FeNb₂S₆ [Cm], +1.6% strain along the [010] axis, no transverse cell relaxation | rVV10 | energy relative to the unstrained cell: 2.303 meV/atom | uniaxial stress, positive in tension: 2.424 GPa
zinc blende HgSe, shear strain of +4.5% between the [001] and [110] directions | PET-OMat-S (machine-learned potential) | energy relative to the unstrained cell: 4.172 meV/atom | shear stress: 0.983 GPa
Cr3Ge [Fm-3m], +0.5% biaxial strain in the (111) plane | LDA (remark: doubtful) | energy relative to the unstrained cell: 0.797 meV/atom | mean in-plane stress, positive in tension: 2.174 GPa
CO₂ phase III, +2.25% (010) biaxial strain, out-of-plane dimension fixed | PBEsol+D3 | energy relative to the unstrained cell: 1.215 meV/atom | mean in-plane stress, positive in tension: 0.624 GPa
Be₄Zn₂Se₅Te [P3m1], (0001)-plane biaxial strain: +1% | PBEsol | energy relative to the unstrained cell: 1.724 meV/atom | mean in-plane stress, positive in tension: 1.459 GPa
PtCuF₄ [Immm], uniaxially strained by -1.5% along [100] | PET-OMat-S (machine-learned potential) | energy relative to the unstrained cell: 0.532 meV/atom | uniaxial stress, positive in tension: -0.818 GPa
SrPtCuGa2 [P4/nmm], +1.5% biaxial strain in the (001) plane | r2SCAN | energy relative to the unstrained cell: 1.864 meV/atom | mean in-plane stress, positive in tension: 1.037 GPa
Ga₃NAs₂ [I4̄m2], (001)-plane biaxial strain: -0.8% | LDA | energy relative to the unstrained cell: 1.172 meV/atom | mean in-plane stress, positive in tension: -1.252 GPa
Zn₈S₅Se₂Te [P3m1], +1.5% (0001) biaxial strain, out-of-plane dimension fixed | Stillinger-Weber (force field) | energy relative to the unstrained cell: 7.028 meV/atom | mean in-plane stress, positive in tension: 3.327 GPa
TaCo₄Cu [F4̄3m], (001)-plane biaxial strain: +3% | PET-OMat-S (machine-learned potential) | energy relative to the unstrained cell: 16.64 meV/atom | mean in-plane stress, positive in tension: 7.096 GPa
FeGa3 [P42/mnm], +0.75% uniaxial strain along [100] | MACE-MPA-0+D3(BJ) (machine-learned potential) | energy relative to the unstrained cell: 0.360 meV/atom | uniaxial stress, positive in tension: 1.018 GPa
LaYbH₂O₄ [Pm], -2.4% (100) biaxial strain, out-of-plane dimension fixed | PET-OMat-S (machine-learned potential) | energy relative to the unstrained cell: 10.22 meV/atom | mean in-plane stress, positive in tension: -5.986 GPa
cubic LaAlO₃ [Pm3̄m], (001)-plane biaxial strain: -1% | r2SCAN | energy relative to the unstrained cell: 2.983 meV/atom | mean in-plane stress, positive in tension: -4.214 GPa
In5GaAs2Sb4 [Pm], +0.5% uniaxial strain along [010] | PBEsol | energy relative to the unstrained cell: 0.126 meV/atom | uniaxial stress, positive in tension: 0.359 GPa
hcp Fe [P6₃/mmc], +3% strain along the [11̄00] axis, no transverse cell relaxation | PET-OMat-S (machine-learned potential) | energy relative to the unstrained cell: 9.682 meV/atom | uniaxial stress, positive in tension: 9.898 GPa
VHfCN [R3m], +0.75% uniaxial strain along [1-100] | PET-MAD-S 1.6 (machine-learned potential) | energy relative to the unstrained cell: 0.672 meV/atom | uniaxial stress, positive in tension: 2.781 GPa
Li3SeH [Pm-3m], +0.5% biaxial strain in the (111) plane | LDA | energy relative to the unstrained cell: 0.196 meV/atom | mean in-plane stress, positive in tension: 0.576 GPa
CuGaTe2 [Pm], +1.6% biaxial strain in the (001) plane | r2SCAN+D3(BJ) | energy relative to the unstrained cell: 3.061 meV/atom | mean in-plane stress, positive in tension: 1.218 GPa
Nb₃Co₂NiSi₃ [P3m1], uniaxially strained by +2% along [0001] | SevenNet-l3i5 (machine-learned potential) | energy relative to the unstrained cell: 1.074 meV/atom | uniaxial stress, positive in tension: 1.177 GPa
ScZn₃AlO₆ [R3m], -2.25% (112̄0) biaxial strain, out-of-plane dimension fixed | rigid-ion Morse (force field) | energy relative to the unstrained cell: 14.81 meV/atom | mean in-plane stress, positive in tension: -10.10 GPa
WMn₂B₄ [Immm], (010)-plane biaxial strain: +1.5% | MACE-MPA-0 (machine-learned potential) | energy relative to the unstrained cell: 6.749 meV/atom | mean in-plane stress, positive in tension: 8.466 GPa
Ge₃SeTe₂ [Pmmn], +2% (100) biaxial strain, out-of-plane dimension fixed | MACE-MPA-0 (machine-learned potential) | energy relative to the unstrained cell: 4.789 meV/atom | mean in-plane stress, positive in tension: 0.801 GPa
BaF₂ [P4/nmm], uniaxially strained by -0.5% along [110] | r2SCAN | energy relative to the unstrained cell: 0.063 meV/atom | uniaxial stress, positive in tension: -0.222 GPa
Ti₂Fe₂Ir₂SnAl [P4̄m2], uniaxially strained by -3% along [110] | MACE-MPA-0 (machine-learned potential) | energy relative to the unstrained cell: 6.346 meV/atom | uniaxial stress, positive in tension: -4.984 GPa
pyrochlore Sc₂Si₂O₇ [Fd3̄m], shear strain of +6.75% between the [001] and [110] directions | rigid-ion Morse (force field) | energy relative to the unstrained cell: 3.509 meV/atom | shear stress: 2.134 GPa
Ti8AgPdZn2 [I4/mmm], -0.5% uniaxial strain along [001] | PET-MAD-S 1.6 (machine-learned potential) (remark: doubtful: it relaxed to a cell whose proportions differ from the given one's by over 8%) | energy relative to the unstrained cell: 0.014 meV/atom | uniaxial stress, positive in tension: -0.107 GPa
GaAl₄PAs₄ [R3m], shear strain of +3.38% between the [11̄00] and [112̄0] directions | PET-OMAD-S (machine-learned potential) | energy relative to the unstrained cell: 3.264 meV/atom | shear stress: 1.386 GPa
Mg₃Sn₃Se₂Te₄ [C2/m], +3% strain along the [001] axis, no transverse cell relaxation | PBEsol | energy relative to the unstrained cell: 4.947 meV/atom | uniaxial stress, positive in tension: 1.841 GPa
CSi5 [C222], +4.5% biaxial strain in the (010) plane, other dimensions held | r2SCAN | energy relative to the unstrained cell: 54.29 meV/atom | mean in-plane stress, positive in tension: 10.79 GPa
Re3Pt12Cu [P4/mmm], +1.5% shear strain between [001] and [100] | PET-OMat-S (machine-learned potential) | energy relative to the unstrained cell: 1.157 meV/atom | shear stress: 1.599 GPa
anti-ReO3 Cu₃N, shear strain of +5.4% between the [001] and [110] directions | GAM | energy relative to the unstrained cell: 1.836 meV/atom | shear stress: 0.718 GPa
MnCr2SiSe6 [R3], -2% biaxial strain in the (0001) plane | MACE-MPA-0 (machine-learned potential) | energy relative to the unstrained cell: 6.461 meV/atom | mean in-plane stress, positive in tension: -2.589 GPa